{"formula": "MgSiPAs", "sg": "Cc, monoclinic", "case": "(010) facet, film 8.3 angstroms in thickness", "xc": "hybrid DFT (HSE06)", "ionization potential [eV]": 5.64}